{"formula": "In3AlGaN2As3", "sg": "Cm", "xc": "LAK", "remark": "doubtful: it includes the strain energy of another functional's geometry", "mixing enthalpy with respect to Cm In3Al2N2As3 and Cm In3Ga2N2As3 [meV/atom]": -20.10}